Computed values

[transition-state theory on rev-vdW-DF2//r²SCAN+rVV10] bare Mo(110), H2 adsorbed on a full inhibitor layer of iodoethane (bound by EtI → C2H5* + I*; 2.6 per nm²), 1.54 nm² cell, gas at 10 Pa (remark: r2SCAN+rVV10 missed its lab check on layers' densities and losses): log₁₀ of the equilibrium fractional surface coverage of the undissociated molecule at 250 °C, reactions excluded = -6.8
[transition-state theory on optB88-vdW//r²SCAN+rVV10] bare W(110) slab, W(CO)6 adsorbed on a full inhibitor layer of (dimethylamino)trimethylsilane (bound by SiMe3(NMe2) → SiC5H14N* + ½ H2; 2.0 per nm²), 1.48 nm² surface unit cell, gas-phase pressure of 10 Pa (remark: not checked against measurements; with estimated vibrations): log₁₀ of the equilibrium fractional surface coverage of the undissociated molecule at 250 °C, reactions excluded = -7.6
[transition-state theory on optB88-vdW//r²SCAN+rVV10] clean (010) surface of orthorhombic NiSi (Pnma, b < a and b < c), tricarbonyl(trimethylenemethane)ruthenium adsorbed on a full inhibitor layer of butanethiol (bound by BuSH → C4H9S* + H*; 4.4 per nm²), less one molecule per cell,, 1.13 nm² surface unit cell, gas-phase pressure of 10 Pa (remark: not checked against measurements; a better pose may have been missed; the reference layer relaxed to a lower form; the slab has a lower form; with estimated vibrations): log₁₀ of the equilibrium fractional surface coverage of the undissociated molecule at 250 °C, reactions excluded = -10.9
[transition-state theory on optB88-vdW//r²SCAN+rVV10] Si(110) at 1 ML H coverage (one H on every top-layer Si), Si3H8 adsorbed, 1.25 nm² surface unit cell, gas-phase pressure of 10 Pa (remark: not checked against measurements): log₁₀ of the equilibrium fractional surface coverage of the undissociated molecule at 250 °C, reactions excluded = -8.2
[transition-state theory on r²SCAN+rVV10] bare Cu(111), bis(cyclopentadienyl)dimethylhafnium adsorbed on a full inhibitor layer of acetic acid (bound by AcOH → C2H3O2* + ½ H2; 6.7 per nm²), less one molecule per cell,, 1.48 nm² cell, gas at 10 Pa (remark: not checked against measurements; with estimated vibrations): log₁₀ of the equilibrium fractional surface coverage of the undissociated molecule at 250 °C, reactions excluded = -9.1
[transition-state theory on rev-vdW-DF2//r²SCAN+rVV10] amorphous SiO2 film surface with an areal OH density of 4.1/nm², bis(ethylcyclopentadienyl)ruthenium adsorbed on a full inhibitor layer of phenol (bound by phenol + OH* → C6H5O* + H2O; 4.1 per nm²), 1.45 nm² surface unit cell, gas-phase pressure of 10 Pa (remark: not checked against measurements; one patch of a glass that a learned potential made; the slab has a lower form; with estimated vibrations): log₁₀ of the equilibrium fractional surface coverage of the undissociated molecule at 250 °C, reactions excluded = -7.5
[transition-state theory on rev-vdW-DF2//r²SCAN+rVV10] Ru(0001) with O adatoms occupying 25% of the hcp hollow sites in a (2×2) array, (cyclopentadienyl)tris(dimethylamido)hafnium adsorbed, 1.01 nm² surface unit cell, gas-phase pressure of 10 Pa (remark: not checked against measurements; crowded by its periodic images; the adsorbed molecule has a nearly broken bond): log₁₀ of the equilibrium fractional surface coverage of the undissociated molecule at 250 °C, reactions excluded = -2.1
[transition-state theory on rev-vdW-DF2//r²SCAN+rVV10] bare TiSi2(001) in the C54 phase, (2,4-dimethylpentadienyl)(ethylcyclopentadienyl)ruthenium adsorbed, 1.57 nm² surface unit cell, gas-phase pressure of 10 Pa (remark: not checked against measurements; its electronic state is in doubt; the adsorbed molecule has a nearly broken bond; the slab has a lower form): log₁₀ of the equilibrium fractional surface coverage of the undissociated molecule at 250 °C, reactions excluded = 0.0
[transition-state theory on r²SCAN+rVV10] bare TiN(100), Mo(CO)6 adsorbed on a full inhibitor layer of 1-octanethiol (bound by OctSH → C8H17S* + ½ H2; 5.6 per nm²), less one molecule per cell,, 1.78 nm² cell, gas at 10 Pa (remark: not checked against measurements; its electronic state is in doubt; the reference layer relaxed to a lower form; with estimated vibrations): log₁₀ of the equilibrium fractional surface coverage of the undissociated molecule at 250 °C, reactions excluded = -9.1
[transition-state theory on r²SCAN+rVV10] amorphous Si3N4 with 4.3 NH2 and 4.3 NH per nm², carrying the product of N-H* + Ru(acac)3 → N-Ru(acac)2* + Hacac, H2 adsorbed, 2.33 nm² surface unit cell, gas-phase pressure of 10 Pa (remark: not checked against measurements; one patch of a glass that a learned potential made; the slab has a lower form): log₁₀ of the equilibrium fractional surface coverage of the undissociated molecule at 250 °C, reactions excluded = -7.5
[transition-state theory on rev-vdW-DF2//r²SCAN+rVV10] aminated m-HfO2(001) slab carrying bridge-bonded NH2 (3.8 nm⁻²) and bridge-bonded OH (3.8 nm⁻²), HfCl4 adsorbed on a full inhibitor layer of aniline (bound by aniline + NH2* → C6H6N* + NH3; 3.8 per nm²), 1.06 nm² surface unit cell, gas-phase pressure of 10 Pa (remark: not checked against measurements; the slab has a lower form; with estimated vibrations): log₁₀ of the equilibrium fractional surface coverage of the undissociated molecule at 250 °C, reactions excluded = -9.2
[transition-state theory on optB88-vdW//r²SCAN+rVV10] amorphous Al2O3 film surface with an areal OH density of 7.2/nm², diethylzinc adsorbed on a full inhibitor layer of aniline (bound by aniline + OH* → C6H6N* + H2O; 4.5 per nm²), less one molecule per cell,, 1.11 nm² surface unit cell, gas-phase pressure of 10 Pa (remark: not checked against measurements; crowded by its periodic images; one patch of a glass that a learned potential made; the slab has a lower form; with estimated vibrations): log₁₀ of the equilibrium fractional surface coverage of the undissociated molecule at 250 °C, reactions excluded = -7.0
[transition-state theory on HSE06-D3(BJ)//r²SCAN+rVV10] hydroxylated monoclinic ZrO2(-111), with 4.5 bridging OH per nm², carrying the product of O-H* + MoCp2H2 → O-MoH2(C5H5)* + CpH, H2 adsorbed, 1.33 nm² cell, gas at 10 Pa (remark: not checked against measurements): log₁₀ of the equilibrium fractional surface coverage of the undissociated molecule at 250 °C, reactions excluded = -7.8
[transition-state theory on HSE06-D3(BJ)//r²SCAN+rVV10] amorphous WO3 with 4.1 OH per nm² (a model of tungsten's native oxide), HfCl4 adsorbed on a full inhibitor layer of 3-hexyne (bound by hexyne + H* → C6H11*; 2.7 per nm²), 1.46 nm² cell, gas at 10 Pa (remark: not checked against measurements; one patch of a glass that a learned potential made; with estimated vibrations): log₁₀ of the equilibrium fractional surface coverage of the undissociated molecule at 250 °C, reactions excluded = -8.1
[transition-state theory on rev-vdW-DF2//r²SCAN+rVV10] hydroxylated rutile SnO2(110), with 4.7 terminal OH and 4.7 bridging OH per nm², HfCl4 adsorbed on a full inhibitor layer of (dimethylamino)trimethylsilane (bound by SiMe3(NMe2) + H* → SiC3H9* + C2H7N; 2.3 per nm²), 1.29 nm² surface unit cell, gas-phase pressure of 10 Pa (remark: not checked against measurements; sensitive to the slab's thickness; with estimated vibrations): log₁₀ of the equilibrium fractional surface coverage of the undissociated molecule at 250 °C, reactions excluded = -11.0
[transition-state theory on r²SCAN+rVV10] pristine cubic TaN(100), distorted, MoO2Cl2 adsorbed on a full inhibitor layer of (dimethylamino)trimethylsilane (bound by SiMe3(NMe2) → SiC5H14N* + ½ H2; 1.9 per nm²), less one molecule per cell,, 1.54 nm² surface unit cell, gas-phase pressure of 10 Pa (remark: not checked against measurements; a better pose may have been missed; its electronic state is in doubt; the ideal slab's distortion is peculiar to this cell; with estimated vibrations): log₁₀ of the equilibrium fractional surface coverage of the undissociated molecule at 400 °C, reactions excluded = 0.0
[transition-state theory on optB88-vdW//r²SCAN+rVV10] amorphous MoO3, OH coverage 4.1 nm⁻² (native MoOx model), tricarbonyl(trimethylenemethane)ruthenium adsorbed on a full inhibitor layer of ethanol (bound by EtOH + OH* → C2H5O* + H2O; 3.4 per nm²), 1.46 nm² surface unit cell, gas-phase pressure of 10 Pa (remark: not checked against measurements; one patch of a glass that a learned potential made; with estimated vibrations): log₁₀ of the equilibrium fractional surface coverage of the undissociated molecule at 250 °C, reactions excluded = -5.3
[transition-state theory on optB88-vdW//r²SCAN+rVV10] amorphous Si2N2O with 1.7 NH2, 3.4 OH and 3.4 NH per nm², MoCl5 adsorbed, 1.18 nm² cell, gas at 10 Pa (remark: not checked against measurements; includes a surface proton's move; one patch of a glass that a learned potential made; the slab has a lower form): log₁₀ of the equilibrium fractional surface coverage of the undissociated molecule at 250 °C, reactions excluded = -1.4
[transition-state theory on optB88-vdW//r²SCAN+rVV10] OH-terminated hexagonal La2O3(0001) at a coverage of 10.0 OH nm⁻², tricarbonyl(trimethylenemethane)ruthenium adsorbed on a full inhibitor layer of aniline (bound by aniline + OH* → C6H6N* + H2O; 3.3 per nm²), 1.20 nm² surface unit cell, gas-phase pressure of 10 Pa (remark: not checked against measurements; the slab has a lower form; the surface has many forms, and lower ones may exist; with estimated vibrations): log₁₀ of the equilibrium fractional surface coverage of the undissociated molecule at 250 °C, reactions excluded = -5.6
[transition-state theory on rev-vdW-DF2//r²SCAN+rVV10] amorphous TiO2 with 4.1 OH per nm², carrying the product of O-H* + Mo(NMe2)4 → O-Mo(NMe2)3* + HNMe2, H2 adsorbed, 1.46 nm² cell, gas at 10 Pa (remark: not checked against measurements; one patch of a glass that a learned potential made; the precursor's own reaction is doubtful): log₁₀ of the equilibrium fractional surface coverage of the undissociated molecule at 250 °C, reactions excluded = -7.6